ordered Mo0.5W0.5Te2 (No. 31) by OFR2 (remark: doubtful: it includes the strain energy of another functional's geometry) → mixing energy relative to MoTe2 and WTe2 in the P21/m structure -0.332 meV atom⁻¹